Li5Zn6Sc3S13 (P3m1) by r2SCAN meta-GGA -> energy relative to the most stable decomposition products 20 meV atom⁻¹